Calculated properties

a slab model of the monoclinic HfO2 (-111) surface (P21/c, free-standing, 6 cation layers) (2 H2O on each face, 2 La_Hf + 1 V_O per 44 Å² cell, dopants mid-film) was studied in LDA on r2SCAN+rVV10 geometries (remark: not checked against measurements), where its solution energy E_sol of La from hexagonal La2O3, with release of monoclinic HfO2 equals 0.882 eV per La.